| Compound | Symmetry | System | Functional | Fault energy per unit area [mJ/m²] |
|---|---|---|---|---|
| BeTe | F-43m | intrinsic stacking fault on (111) | PBEsol on r2SCAN geometries | 16.1 |